Formula  Symmetry  Case  Method  Remark  Result
Mg segregated at the Σ7 (321)[-111] symmetric tilt grain boundary in fcc Cu  -  one solute atom per 0.96 nm²  RPBE  only its sign in r2SCAN was checked against measurements  Rice-Wang ΔW_sep per solute, no solute migration to a better surface site after cleavage (< 0 embrittling) 0.14 eV
wz-GaN:Zn,Mo with 12.5% Zn and 4.17% Mo as percentages of all cation sites  -  stress-free, one quasi-random Ga40Zn6Mo2N48 cell, single domain  DFT (LDA)  not checked against measurements; the gap is narrow, which makes responses unsure  piezoelectric tensor component e33 0.88 C m⁻²; piezoelectric tensor component e31 -0.46 C m⁻²; piezoelectric tensor component e15 -0.26 C m⁻²; effective thin-film piezoelectric coefficient e31,f -0.72 C m⁻²
bare Ru(0001)  -  reaction Ru(EtCp)2 → C14H17Ru* + H* (by C-H scission; Ru(EtCp)2 = bis(ethylcyclopentadienyl)ruthenium) at a full inhibitor layer of butanethiol (bound by BuSH → C4H9S* + ½ H2; 5.7 per nm²), less one molecule per cell,, 1.57 nm² cell  r2SCAN+rVV10  an unconfirmed saddle  transition-state Bader charge of the reacting Ru atom 0.10 e; transition-state Bader charge of the reacting C atom -0.16 e; transition-state Bader charge of the reacting H atom -0.05 e
gas-phase reaction Pt(acac)2 → Pt(acac) + acac  -  acac: acetylacetonate  optB88-vdW//PBE0-D3(BJ)  not checked against measurements  298 K enthalpy of reaction 460.0 kJ mol⁻¹
AlN  P63mc, no. 186  recoiling N atom, wurtzite structure, bonded to 4 Al, 192-atom cell at 0 K, kicked along [-1 0.57 0.43 0.55], 33° from pointing at a bonded neighbour, on a line that passes 1.0 Å from the Al atom 1.6 Å ahead  r2SCAN molecular dynamics  -  max. KE of any other atom (E_PKA = 11.9 eV) 2.6 eV; max. KE of any other atom (E_PKA = 17.2 eV) 3.5 eV; max. KE of any other atom (E_PKA = 18.8 eV) 3.7 eV; max. KE of any other atom (E_PKA = 20.6 eV) 3.9 eV
ZnInGaO4  R3m, no. 160  Zr_Zn center, ordered model, charge +2, no free-carrier scattering, averaged over directions  r2SCAN + T-matrix and Boltzmann transport  this method missed its lab check on dopants that give free carriers; the defect's scattering is probably a little low; the real, disordered material conducts heat much less well  κL at room temperature with 1 × 10¹⁷ defects/cm³ 24.8 W/m-K; lattice component of the thermal conductivity at room temperature with 1 × 10¹⁸ defects per cm³ 24.7 W/m-K; κL at room temperature with 1 × 10¹⁹ defects/cm³ 24.4 W/m-K; κL at room temperature with 1 × 10²⁰ defects/cm³ 21.9 W/m-K; lattice thermal conductivity (LTC) with 1 × 10^21 defects/cm^3 at room temperature 14.1 W/m-K
breaking of the silicon-silicon bond in Si(OH)3-SiH3 (a molecular model of silicon) by H3PO4 under aqueous conditions  -  3 further explicit waters, etchant at 1 mol/L, associative path  ωB97M-V/C-PCM//B3LYP-D4  this method missed its lab check; the change with temperature is unreliable  log10 of the Eyring rate constant per bond (s⁻¹) at 80 °C and 1 M etchant -3.9; log10 of the Eyring rate constant per bond (s⁻¹) at 160 °C and 1 M etchant -2.8
dissociative ionization of gaseous WF3Cl3 into WF2Cl3 + F⁺ + 2 e⁻ by electron impact  -  -  CCSD(T)//ωB97X-D3(BJ)  not checked against measurements; some of this molecule's thresholds have a large triples correction  thermodynamic threshold energy at 0 K 21.38 eV
interstitial O in non-crystalline Ga-Zn oxide of metal ratio Ga:Zn = 1:1  -  at a site where it rests at charge 0 as a peroxide ion, with O bonded to Ga at 1.94 Å, Zn at 2.05 Å, Zn at 2.06 Å, and O bonded to Zn at 1.95 Å, Zn at 2.33 Å, Zn at 2.41 Å  DFT-r2SCAN  a learned potential made the glass; not checked against measurements, and a related check on crystals missed; a single hole may be bound too weakly; one site in one model  effective correlation energy U -0.04 eV
the gas-phase ligand exchange Ta(CH3O)5 + BH3 → TaH(CH3O)4 + BH2OCH3  -  -  r2SCAN-D4//ωB97X-D3(BJ)  not checked against measurements  H(products) − H(reactants) at 298 K -24.9 kJ mol⁻¹
hydroxylated m-ZrO2(-111) surface (4.5 bridging OH/nm²)  -  reaction O-H* + MoO2Cl2 → O-MoO2Cl* + HCl at a full inhibitor layer of trimethoxy(propyl)silane (bound by Si(nPr)(OMe)3 + H* → SiC5H13O2* + CH4O; 2.3 per nm²), less one molecule per cell,, 1.33 nm² cell, gas at 10 Pa  transition-state theory on r2SCAN+rVV10  not checked against measurements; an unconfirmed saddle; with estimated vibrations  Arrhenius activation energy of the reaction from the adsorbed state at 400 °C 0.57 eV; log10 of the pre-exponential factor for the reaction from the adsorbed state in s⁻¹ at 400 °C 13.2; common logarithm of the forward reaction rate coefficient (per second, from the adsorbed state) at 400 °C 9.0; decadic logarithm of the reverse reaction rate constant, k in s⁻¹, at 400 °C 8.5; log10 of the reactive sticking coefficient at 400 °C 0.0
gaseous CrO2Me2  -  name: dimethyldioxochromium  B2GP-PLYP-D3(BJ)//ωB97X-D3(BJ)  not checked against measurements; the double hybrid and the other functionals disagree; spin-contaminated  adiabatic ionization energy (rearranged cation) 10.27 eV; negative-ion vertical detachment energy 1.96 eV
molecule of O2 occupying an interstice in an amorphous oxide of In and Ga in the atomic ratio 3:1  -  at a site beside a void where it rests at charge 0 as a triplet O2 molecule, with O bonded to no metal, and O bonded to no metal  HISS  a learned potential made the glass; not checked against measurements, and a related check on crystals missed; one site in one model  effective correlation energy U -0.36 eV
gas-phase reaction Mo(cyclo[CH2CHCHCHCHCHCH])(CO)2 + Si(OH)2(OSiH3)2 → MoH(cyclo[CH2CHCHCHCHCHCH])(OSi(OH)(OSiH3)2)(CO)2  -  second reactant: a molecular model of a geminal silanol; surface modeled: silica  transition-state theory with Eckart tunneling on PBE0-D3(BJ)//ωB97X-D3(BJ)  not checked against measurements; overstated, as the saddle lies below the reactants  decadic logarithm of the reaction rate constant in cm³ per molecule per second at 100 °C in the high-pressure limit -15.4; decadic logarithm of the reaction rate constant in cm³ per molecule per second at 200 °C in the high-pressure limit -15.8; decadic logarithm of the reaction rate constant in cm³ per molecule per second at 300 °C in the high-pressure limit -15.9; decadic logarithm of the reaction rate constant in cm³ per molecule per second at 400 °C in the high-pressure limit -16.1
Pca2₁ HfO2 with Lu on 12.5% and Nb on 12.5% of the cation sites  -  stress-free, one quasi-random Hf24Lu4Nb4O64 cell, single domain, axis 1 the long one and 3 along the polarization as counted from fluorite  DFT (LDA)  not checked against measurements  elastic stiffness constant C44 91 GPa; elastic stiffness constant C55 95 GPa; elastic stiffness constant C66 137 GPa
the reaction Ti(cyclo[CCHCHCHCH])Cl3* → TiCl3* + cyclo[CCHCHCHCH]* on Al-terminated Al3Ti(110)  -  -  r2SCAN+rVV10//rev-vdW-DF2  this method puts whole depositions too far uphill; may include the slab's own magnetism  reaction energy with each species adsorbed separately 0.55 eV
scandium–cesium neutral-atom pair in isolation  -  lowest electronic state found, spin-unrestricted  scalar-relativistic PBE0  unlike r2SCAN's  twice the total spin projection (2S_z) at 0.35 Å 4; twice the total spin projection (2S_z) at 1 Å 2
gaseous Al(NH2)  -  name: amidoaluminium  B2GP-PLYP-D3(BJ)//ωB97X-D3(BJ)  -  IP_vert 8.41 eV
amorphous ternary oxide containing gallium and zinc in a mole ratio of 5 to 1  -  hydroxyl's H at interstitial H (charge +1)  LAK on r2SCAN geometries  such values missed their lab check, which had only other elements; a learned potential made the glass; some sites include a lasting rearrangement of the glass  absolute ²H quadrupole coupling constant C_Q, averaged over 8 sites 0.235 MHz; ²H quadrupole coupling e²qQ/h (C_Q), smallest magnitude among 8 sites 0.105 MHz; largest ²H NMR quadrupolar coupling magnitude C_Q in a set of 8 sites 0.295 MHz; standard deviation (1σ) of the magnitude of the ²H quadrupolar coupling constant C_Q over 8 sites 0.065 MHz
Sc-substituted wurtzite AlN (25% cation-site substitution)  -  stress-free, one quasi-random Al36Sc12N48 cell, lowest unconstrained path found for polarization reversal in 48 formula units  DFT (LDA)  not checked against measurements  polarization reversal barrier 73.4 meV per formula unit
beta-Si3N4  P63/m, no. 176  Fe_i center, net spin 3 μB at charge -1 and 2 μB at charge -2, in a metastable form at charge -2  DFT-r2SCAN  such values missed their lab check  E_rel (q = -1, from the q = -2 geometry) 0.81 eV; Huang–Rhys factor in charge state -1, starting from the geometry of charge state -2 27; effective vibrational energy ħΩ of the charge -1 state along the -1/-2 configuration coordinate 24 meV; E_rel (q = -2, from the q = -1 geometry) 0.68 eV; Huang–Rhys factor in charge state -2, starting from the geometry of charge state -1 21; effective vibrational energy ħΩ of the charge -2 state along the -1/-2 configuration coordinate 25 meV
AlF3(ads) on Mo(111)  -  -  detailed balance with unit sticking on RPBE//rev-vdW-DF2  the same calculation in rev-vdW-DF2 missed its lab check on binding energies  log10(kd/s⁻¹) for desorption at 200 °C -9.1; log10(kd/s⁻¹) for desorption at 300 °C -4.6; log10(kd/s⁻¹) for desorption at 400 °C -1.4
silicon-doped ZrO2, monoclinic P21/c polymorph, 6.25% cation-site doping  -  clamped to the polar phase's (001) plane at -1% biaxial strain, in its own lowest orientation, one quasi-random Zr30Si2O64 cell  DFT-PBEsol  not checked against measurements; the monoclinic phase is strongly distorted  total energy relative to the ferroelectric orthorhombic (Pca2_1) film -27.3 meV per formula unit
the gas-phase ion-pair formation e⁻ + GeF2(OH)2 → GeF(OH)2⁺ + F⁻ + e⁻  -  -  ωB97M-V//ωB97X-D3(BJ)  not checked against measurements  thermodynamic threshold energy at 0 K 10.44 eV
substitutional N on the O site in amorphous In-Zn-O (In:Zn = 1:2)  -  Fermi level at the conduction band minimum, against ½N2 and ½O2  DFT-HSE06  a learned potential made the glass; not checked against measurements, and a related check on crystals missed  standard deviation of the formation energy over sites, charge state +1 0.36 eV; standard deviation of the formation energy over sites, charge state -1 0.28 eV
the gas-phase dissociative electron attachment e⁻ + allyl → C2H3⁻ + CH2  -  parent molecule: allyl radical  ωB97M-V//ωB97X-D3(BJ)  not checked against measurements  thermodynamic threshold energy at 0 K 4.64 eV
H-covered Si(001)-2×1  -  band of the symmetric B-H stretch of BH2 bonded to two Si (one mode per cell) at the reacting site after the step BH3(g) + H* → BH2* + H2(g) (at a surface Si atom), 2.4 nm² cell  r2SCAN+rVV10  the product may have lower forms  ω_harm 2464 cm-1; Morse estimate of the anharmonic vibrational wave number 2360 cm-1; ω_harm (D in place of H) 1783 cm-1
Cl replacing one Se atom in an isolated Janus WSSe monolayer of 2H type  -  -  rev-vdW-DF2  a further charge may be stable  charge state with the lowest formation energy at midgap EF 1 e
iron–technetium neutral-atom pair in isolation  -  lowest electronic state found, spin-unrestricted  scalar-relativistic PBE0  unlike r2SCAN's  twice the total spin projection (2S_z) at 1.3 Å 1; twice the total spin projection (2S_z) at 1.6 Å 1
amorphous InGaZnO_x (In/Ga/Zn molar ratio 3/1/2)  -  Zn atom (bonded to 4 O at 1.89 to 2.11 Å), defect-free, quenched sample 4  DFT-r2SCAN  such values missed their lab check; a learned potential made the glass  ⁶⁷Zn quadrupole coupling C_Q (eQV_zz/h) 29.2 MHz; electric field gradient asymmetry parameter 0.60
fcc rhodium (210) with a clean, smooth surface  -  primitive surface cell  DFT-r2SCAN  -  Δd12/d12 -10.7 %
Si–Ge bond cleavage in Si(GeH3)(OH)2-GeH3 (a cluster model of SiGe) by NH2O⁻ in aqueous solution  -  3 further explicit waters, etchant at 1 mol/L, associative path  PBE0-D3(BJ)/SMD//B3LYP-D4  this method missed its lab check; the change with temperature is unreliable; ωB97M-V's barriers for Ge and SiGe are far above those from measured etch rates  log10 of the Eyring rate constant per bond (s⁻¹) at 80 °C and 1 M etchant 6.1